Computed values

AM05 predicts that Pb4S2SeTe [I-4m2] (remark: doubtful: the gap is so narrow that the bands may be crossed or inverted) has a calculated E_g (direct) of 0.058 eV.
HSE06 hybrid DFT gives In2Sc2AlN5 [R3m] a formation energy per atom of -0.91 eV atom⁻¹.